First-principles data

formula & space group & functional & remark & formation energy [eV/atom] \\
\hline
Ir4Rh4Zn4Al3In & P-42m & HSE & - & -0.77 \\
Sr$_{4}$CaCdAl$_{14}$ intermetallic & I$\bar{4}$2m, #121 & SevenNet-0 (machine-learned potential) & - & -0.21 \\
NbVFe$_{2}$ intermetallic & P4/mmm, #123 & r²SCAN-L & doubtful: it includes the strain energy of another functional's geometry & -0.06 \\
strontium titanium antimonide (SrTiSb$_{2}$) & R$\bar{3}$m, #166 & GGA-PBEsol & - & -0.66 \\
Nb$_{6}$IrAu intermetallic & Pm$\bar{3}$, #200 & GGA-PBEsol & - & -0.29 \\
WCu$_{4}$Al$_{3}$ intermetallic & P4/mmm, #123 & HSE & doubtful: it includes the strain energy of another functional's geometry & -0.02 \\
lanthanum aluminum niobium oxide (LaAlNb$_{2}$O$_{8}$) & P2, #3 & SevenNet-l3i5+D3(BJ) (machine-learned potential) & - & -2.83 \\
LaTaSi3 & P63/mmc & r²SCAN-L & doubtful: it includes the strain energy of another functional's geometry & -0.58 \\
LiMgBN$_{2}$ & I$\bar{4}$m2, #119 & revTPSS & doubtful: it includes the strain energy of another functional's geometry & -0.93 \\
RuNi$_{2}$Pt$_{2}$Pd intermetallic & I$\bar{4}$m2, #119 & PET-OMat-S (machine-learned potential) & - & -0.01 \\
lanthanum copper oxide (LaCuO$_{3}$) & Pbcm, #57 & r²SCAN+D3(BJ) & - & -2.26 \\
beryllium zinc sulfide (BeZn$_{2}$S$_{3}$) & Imm2, #44 & DFT-LDA & doubtful: it includes the strain energy of another functional's geometry & -0.98 \\